Computed values

According to ωB97X-D3(BJ), gaseous CF2Br2 (name: dibromodifluoromethane) has a C–F distance (center to ligand) of 1.333 Å, a C–Br distance (center to ligand) of 1.923 Å, a Br–C–Br interatomic angle of 111 °, an angle Br-C-F of 109 ° and a F–C–F interatomic angle of 108 °.

According to ωB97X-D3(BJ), gaseous CFI (name: fluoroiodomethylene) has an internuclear separation R(C–F) of 1.289 Å, an internuclear separation R(C–I) of 2.137 Å and an angle F-C-I of 107 °.

At the ωB97X-D3(BJ) level, gaseous CF3⁻ (singlet, anion of: trifluoromethyl radical) shows a C–F distance (center to ligand) of 1.429 Å and a F–C–F interatomic angle of 100 °.

At the PBE0-D3(BJ) level, gaseous CH2F2 shows a distance between bonded C and F atoms of 1.35 Å and a distance between bonded C and H atoms of 1.09 Å.

According to ωB97X-D3(BJ), gaseous CF2Cl2 (name: dichlorodifluoromethane) has a C–F distance (center to ligand) of 1.334 Å, a C–Cl distance (center to ligand) of 1.756 Å, a Cl–C–Cl interatomic angle of 111 °, an angle Cl-C-F of 109 ° and a F–C–F interatomic angle of 108 °.

At the ωB97X-D3(BJ) level, gaseous CF⁺ (singlet, cation of: carbon monofluoride) shows an internuclear separation R(C–F) of 1.158 Å.

According to ωB97X-D3(BJ), gaseous CFI⁺ (doublet, cation of: fluoroiodomethylene) has an internuclear separation R(C–F) of 1.232 Å, an internuclear separation R(C–I) of 1.962 Å and an angle F-C-I of 131 °.

According to ωB97X-D3(BJ), gaseous CF2BrI⁻ (doublet, anion of: bromodifluoroiodomethane) has a C–F distance (center to ligand) of 1.345 Å, an internuclear separation R(C–Br) of 2.032 Å, an internuclear separation R(C–I) of 2.719 Å, an angle Br-C-F of 107 °, an angle Br-C-I of 121 ° and a F–C–F interatomic angle of 106 °.

At the ωB97X-D3(BJ) level, gaseous FCN⁻ (doublet, anion of: cyanogen fluoride) shows an internuclear separation R(C–F) of 1.566 Å, an internuclear separation R(C–N) of 1.187 Å and an angle F-C-N of 128 °.

According to ωB97X-D3(BJ), gaseous CFBr (name: bromofluoromethylene) has an internuclear separation R(C–F) of 1.292 Å, an internuclear separation R(C–Br) of 1.916 Å and an angle Br-C-F of 107 °.

According to ωB97X-D3(BJ), gaseous CFClBrI⁺ (doublet, cation of: bromochlorofluoroiodomethane) has an internuclear separation R(C–F) of 1.313 Å, an internuclear separation R(C–Cl) of 1.702 Å, an internuclear separation R(C–Br) of 1.944 Å, an internuclear separation R(C–I) of 2.163 Å, an angle Br-C-Cl of 115 ° and an angle Br-C-F of 111 °.

According to PBE0-D3(BJ), gaseous CFCl3 has a C-F bond length (central atom to ligand) of 1.334 Å, a C-Cl bond length (central atom to ligand) of 1.760 Å, an IAO atomic charge at the C center of 0.30 e and a QTAIM charge on the central C of 1.03 e.

At the ωB97X-D3(BJ) level, gaseous CFCl (name: chlorofluoromethylene) shows an internuclear separation R(C–F) of 1.298 Å, an internuclear separation R(C–Cl) of 1.734 Å and an angle Cl-C-F of 107 °.

According to ωB97X-D3(BJ), gaseous CFBr2 (name: dibromofluoromethyl radical) has an internuclear separation R(C–F) of 1.325 Å, a C–Br distance (center to ligand) of 1.871 Å, a Br–C–Br interatomic angle of 118 ° and an angle Br-C-F of 114 °.